Simulation summary

r2SCAN gives the Pb_Sb defect in InSbTe2 (P4/mmm) (1 in 8) a lattice constant a of 4.461 Å, a lattice constant c of 6.269 Å, a mean distance from the doped site to its 6 nearest neighbours of 3.201 Å and a change in volume per atom of 0.852 %.
PET-OMat-S (machine-learned potential) gives CuPt2Co4 (R-3m) a shear modulus (Hill average) of 93.06 GPa, a Young's modulus (Hill average) of 240.8 GPa, an elastic constant C11 of 361.1 GPa, an elastic constant C12 of 140.8 GPa, an elastic constant C13 of 105.8 GPa and an elastic constant C33 of 330.4 GPa.
r2SCAN predicts that the Pd_Mo defect in Mo (1 in 32) (remark: doubtful) has a density of states within about 0.4 eV of the Fermi level of 0.645 states/eV per atom.
BEEF-vdW gives the Hf_Zr defect (7-fold site) in Zr5Te4 (I4/m) (1 in 15) (remark: doubtful: it includes the strain energy of another functional's geometry) a substitution energy of 0.4 eV.